PET-OMAD-S (machine-learned potential) run on Hf4GaSnN2 in #187 (remark: without LO-TO splitting) finished: highest Γ-point phonon frequency = 519 cm-1
r²SCAN run on BaMg2Si2 in #139, lanthanum substituting for barium (LaBa), 1/5 substitution finished: lattice parameter a = 4.595 angstrom, lattice parameter c = 11.09 angstrom, average of the 16 shortest interatomic distances from the doping site = 3.501 angstrom, change in average atomic volume = -1.823 %
HSE06 run on Pd6ZnIn5 (010) surface in #12, 6.8-Å-thick slab (remark: doubtful: the k-mesh, or the interpolation on it, may be too coarse) finished: electronic density of states near the Fermi level (within about 0.2 eV) = 0.310 states/eV per atom
PBEsol run on Sc6MoAs2 in P-62m, Ta substituting for Sc (12-fold site), 1 in 18 finished: electronic density of states near the Fermi level (within about 0.4 eV) = 0.794 states/eV per atom
mBJ run on CsK3V4N8 in #115 (remark: doubtful) finished: directionally averaged hole effective mass (harmonic mean) = 0.369 mₑ
HISS+SOC run on In2SnTeO8 (010) surface in #65, 10.5-Å-thick slab finished: CBM depth below vacuum = 5.61 eV
r2SCAN-L run on TiSe in P-6m2, (11-20) surface, 8.4 Å film (remark: doubtful: it includes the strain energy of another functional's geometry) finished: E_surf = 1.17 J/m^2
HSE06 run on ScAg2InO4 in #164 finished: calculated min. direct gap = 3.136 eV
HSE06 run on W4Rh5Zn in #123 finished: calculated electronic band gap = 0.00 eV
r²SCAN run on Cu2SnCl6, neutral tin monovacancy (VSn) in a sheet, simulation box of 36 atoms finished: vacuum work function = 6.21 eV
r2SCAN+SOC run on NbCuTe2 in P21/m, (001) surface, 20.6 Å film finished: E_surf = 0.54 J/m^2
HISS run on YMnSiN, (100) film, thickness: approx. 7 Å, indexing: ordered cell, substitution: Ni for outermost Mn (remark: doubtful: this k-mesh is coarse for a metal) finished: vacuum work function = 3.42 eV
PBEsol run on BaCo6As4 (101) surface in #139, 3.7-Å-thick slab (remark: doubtful) finished: magnetic moment per atom = 0.15 Bohr magnetons per atom
r2SCAN+D3(BJ)-ATM+SOC run on Hf4GeC2Bi in #187, silicon substituting for germanium (SiGe), 1/4 substitution (remark: doubtful: it includes the strain energy of another functional's geometry) finished: substitutional energy = 0.23 eV
r2SCAN+rVV10 run on YIrAl4Si2 in #123, germanium substituting for aluminum (GeAl), 1/16 substitution finished: substitutional energy = 1.03 eV
MACE-MPA-0 (machine-learned potential) run on scandium orthoaluminate (ScAlO3) in #11, (010) face, 9.7-Å-thick slab finished: E_surf = 1.44 J/m^2
PBEsol run on SrPuO4 in #166, neutral plutonium antisite on the strontium site (PuSr), simulation box of 24 atoms (remark: doubtful) finished: electronic density of states near the Fermi level (within about 0.4 eV) = 0.760 states/eV per atom, spin polarization P close to the Fermi level = 100 %
PET-OMat-S (machine-learned potential) run on Ba2MgP2 in #36 finished: bulk modulus B0 = 36 GPa
r²SCAN run on Sc3Hf2N4 in #12, arsenic substituting for nitrogen (AsN) (next to 3 Hf and 3 Sc), 1/12 substitution finished: electronic density of states near the Fermi level (within about 0.4 eV) = 0.328 states/eV per atom
HSE06 run on W in Im-3m, Al substituting for W, 1 in 32 finished: electronic density of states near the Fermi level (within about 0.4 eV) = 0.302 states/eV per atom
HSE06 run on IrAu8 in #139 finished: calculated electronic band gap = 0.00 eV
PET-OMat-S (machine-learned potential) run on In2GaAl3N6 in #6 finished: E_form = -0.75 eV per atom
rSCAN run on Hg3SeTe2 (100) surface in #119, 6.8-Å-thick slab finished: CBM depth below vacuum = 4.37 eV
MS-PBEl run on Mg2ZnSi in Amm2, (010) surface, 7.8 Å film (remark: doubtful: it includes the strain energy of another functional's geometry) finished: E_surf = 0.91 J/m^2
r²SCAN run on CrCo3, (0001) film, thickness of about 8 Å, with substitution of the outermost Co by Fe (remark: doubtful: the cells may be in different spin or electronic states, so their differences needn't come from the stated change) finished: vacuum work function = 5.12 eV
optPBE-vdW run on V3C (010) surface in #63, 12.6-Å-thick slab (remark: doubtful: it includes the strain energy of another functional's geometry) finished: E_surf = 2.90 J/m^2
r²SCAN run on Sr2Ag2TeSBr2 in #74 finished: electron effective mass = 0.26 mₑ
r²SCAN run on TiAu5Zn4 in #123 finished: volume = 15.9 A^3/atom
B3PW91 run on α-plumbic oxide in #60, magnesium substituting for lead (MgPb), 25% Mg doping finished: calculated largest energy gap near the Fermi level = 0.934 eV; vs observed: undoped PbO2 (β, P42/mnm): optical gap 1.7 eV
MGGAC run on Sn3Si6C in #44 finished: electronic density of states near the Fermi level (within about 0.2 eV) = 0.128 states/eV per atom
PBEsol run on Y3AgPd2Si2Ge in #38 finished: volume = 18.7 A^3/atom
r²SCAN run on MgCd3Se2Te2 in #35, aluminum substituting for cadmium (AlCd) (site 1 of 2), 1/12 substitution finished: calculated largest energy gap near the Fermi level = 1.290 eV, calculated energy gap between occupied and unoccupied states = 0.000 eV